DFT results

Compound & Case & Method & Remark & Shortest interfacial Mg-W bond, adsorbate Mg to substrate W [angstrom] & Shortest interfacial C-W bond, adsorbate C to substrate W [angstrom] & Shortest interfacial H-W bond, adsorbate H to substrate W [angstrom] & Largest Δr(Mg–C) upon adsorption [angstrom] & Largest Δr(C–H) upon adsorption [angstrom] & Largest change in d(C–C) from the free to the adsorbed molecule [angstrom] \\
\hline
MgCp2 adsorbed on bare W(110) & coverage 0.88 per nm², intact & r2SCAN+rVV10 & partly dissociated, with a bond stretched by over 18% & 2.69 & 2.18 & 1.94 & 1.134 & 0.106 & 0.092 \\